DFT results

Al7Rh2Ru5 [P2/m] / v2-sregTM / N(E) within ~0.4 eV of EF: 0.590 states/eV per atom
InZn4Ag3La2 [P-4m2], In(Ag)[0] center (5-fold site), supercell of 30 atoms / PBEsol / N(E) within ~0.4 eV of EF: 0.665 states/eV per atom
VTiS3 [P2_1/m], P(S) center (4-fold site), 1 out of 18 / r²SCAN / N(E) within ~0.4 eV of EF: 0.626 states/eV per atom
Ru5La2Si4 [Fmmm] / HSE06 / N(E) within ~0.4 eV of EF: 0.182 states/eV per atom / Voigt–Reuss–Hill shear modulus: 91.77 GPa / E_VRH: 231.7 GPa / polycrystalline Poisson's ratio ν (Hill average): 0.263
Cu6Co [R-3m] / r²SCAN / N(E) within ~0.4 eV of EF: 0.382 states/eV per atom / spin polarization near EF: -27.16 % / maximum local spin moment: 1.874 Bohr magnetons
AuZr4Ge [P4/mcc], Al(Ge) center, 1 out of 4 / BEEF-vdW / N(E) within ~0.4 eV of EF: 1.053 states/eV per atom
Al2PdPtCa [P4/nmm], Al(Pt)[0] center, supercell of 40 atoms / optB86b-vdW / N(E) within ~0.4 eV of EF: 0.484 states/eV per atom
L12 Co3V, Hf(V) center, 1 out of 8 / BLYP / N(E) within ~0.4 eV of EF: 1.043 states/eV per atom
GaRu4Nb3 [R-3m] / BLYP / N(E) within ~0.4 eV of EF: 0.909 states/eV per atom
β-ThSi2, V(Th)[0] center, supercell of 24 atoms / TM (remark: doubtful) / N(E) within ~0.4 eV of EF: 0.609 states/eV per atom
Bi6AuPd3Sb2 [R-3] / r²SCAN / N(E) within ~0.4 eV of EF: 0.413 states/eV per atom
Al5RuMo2 [P4/mmm] / WC / N(E) within ~0.4 eV of EF: 0.721 states/eV per atom
Al2Co [P4/mmm], Cd(Al) center, 1 out of 16 / TM / N(E) within ~0.4 eV of EF: 0.448 states/eV per atom
Al5CuHf [P4/mmm], V(Hf)[0] center, supercell of 28 atoms / r²SCAN / N(E) within ~0.4 eV of EF: 0.350 states/eV per atom
MoTiW2Se8 [Cm] / vdW-DF-C09 / N(E) within ~0.4 eV of EF: 0.331 states/eV per atom
ZrSc8N6 [R-3] / HSE06 / N(E) within ~0.4 eV of EF: 0.275 states/eV per atom